Computed values

compound, space group, case, functional, remark, result, experiment
NiMoP2, #194, -, MACE-MPA-0 (machine-learned potential), -, lowest q = 0 optical phonon frequency ν_opt (minus sign if imaginary) 93.45 cm-1, -
GdHgAl, #194, -, MACE-MPA-0 (machine-learned potential), -, lowest q = 0 optical phonon frequency ν_opt (minus sign if imaginary) -66.83 cm-1, -
B2 WMo, -, "biaxial ε∥ = -0.75%, (001) plane", EAM (force field), -, lowest q = 0 optical phonon frequency ν_opt (minus sign if imaginary) 198.3 cm-1, -
GaAlP2, #156, -, PW91, -, lowest q = 0 optical phonon frequency ν_opt (minus sign if imaginary) 90.92 cm-1, -
HfSiO4, F-43m, -, PBEsol, doubtful, lowest q = 0 optical phonon frequency ν_opt (minus sign if imaginary) 54.30 cm-1, -
PbSi5N8, R-3m, +3% biaxial strain in the (0001) plane, r²SCAN, -, lowest q = 0 optical phonon frequency ν_opt (minus sign if imaginary) 121.7 cm-1; one-third of the trace of the high-frequency dielectric tensor 5.977, -
Mg2ZnO3, P-3m1, -0.5% uniaxial strain along [0001], PBEsol, -, lowest q = 0 optical phonon frequency ν_opt (minus sign if imaginary) 144.8 cm-1; one-third of the trace of the high-frequency dielectric tensor 3.714; mean long-wavelength refractive index 1.927; optical anisotropy Δn (ne − no) -0.023, -
antiperovskite Lu3InN, #221, -, PBE, -, lowest q = 0 optical phonon frequency ν_opt (minus sign if imaginary) 104.8 cm-1, -
ScTaC2, #166, "biaxial ε∥ = +0.8%, (0001) plane", PBEsol, -, lowest q = 0 optical phonon frequency ν_opt (minus sign if imaginary) 189.0 cm-1, -
KLaO2, #166, -, PBEsol, -, lowest q = 0 optical phonon frequency ν_opt (minus sign if imaginary) 88.57 cm-1, -
rock-salt calcium monoselenide, #225, "uniaxial strain ∥ [111]: +2.4%, transverse dimensions constant", PBEsol, -, lowest q = 0 optical phonon frequency ν_opt (minus sign if imaginary) 171.6 cm-1; one-third of the trace of the high-frequency dielectric tensor 5.783; mean long-wavelength refractive index 2.405; optical anisotropy Δn (ne − no) 0.009, "unstrained CaSe (B1, Fm-3m): refractive index = 2.274 (at 589 nm); unstrained CaSe (rock-salt, Fm-3m): electronic permittivity = 5.04"
InS (indium(II) sulfide), -, 2D sheet, PBEsol, -, lowest q = 0 optical phonon frequency ν_opt (minus sign if imaginary) 42.15 cm-1, -
Sc3GaH12, R-3m, -, SevenNet-0 (machine-learned potential), -, lowest q = 0 optical phonon frequency ν_opt (minus sign if imaginary) -175.6 cm-1, -
WO3, Pm-3m, -1% uniaxial strain along [110], vdW-DF-C09, -, lowest q = 0 optical phonon frequency ν_opt (minus sign if imaginary) -255.7 cm-1, -
1T-stannic sulfide, -, "biaxial ε∥ = +3%, (0001) plane", PET-OMAD-S+D3(BJ) (machine-learned potential), -, lowest q = 0 optical phonon frequency ν_opt (minus sign if imaginary) 200.5 cm-1, -
LaOI (lanthanum oxide iodide), #129, -, PBE+D3(BJ), -, lowest q = 0 optical phonon frequency ν_opt (minus sign if imaginary) 64.73 cm-1; one-third of the trace of the high-frequency dielectric tensor 5.037; mean long-wavelength refractive index 2.244; optical anisotropy Δn (ne − no) -0.131, -
WS2 (tungsten(IV) sulfide), -, "2D sheet, biaxial strain ε∥ = +2%", SevenNet-0 (machine-learned potential), -, lowest q = 0 optical phonon frequency ν_opt (minus sign if imaginary) 208.1 cm-1, -
Ge3Si5, #38, -, PET-OMAD-S (machine-learned potential), -, lowest q = 0 optical phonon frequency ν_opt (minus sign if imaginary) 63.67 cm-1, -
Cu2InAlO4, #164, at the lattice parameters of Cu2GaAlO4, PBE, -, lowest q = 0 optical phonon frequency ν_opt (minus sign if imaginary) 25.42 cm-1; one-third of the trace of the high-frequency dielectric tensor 5.666; mean long-wavelength refractive index 2.380, -
Li4Au2GaPb, #160, -, MACE-MPA-0 (machine-learned potential), -, lowest q = 0 optical phonon frequency ν_opt (minus sign if imaginary) 40.60 cm-1, -
WMoO6, P4mm, -, r²SCAN, -, lowest q = 0 optical phonon frequency ν_opt (minus sign if imaginary) -228.8 cm-1, -
Ti3LaB, #221, -, MACE-MPA-0 (machine-learned potential), -, lowest q = 0 optical phonon frequency ν_opt (minus sign if imaginary) -102.5 cm-1, -
CoAl3, #123, -, PBE, -, lowest q = 0 optical phonon frequency ν_opt (minus sign if imaginary) 93.47 cm-1, -
In4Sb3P, #215, -, PET-OMAD-S (machine-learned potential), -, lowest q = 0 optical phonon frequency ν_opt (minus sign if imaginary) 41.53 cm-1, -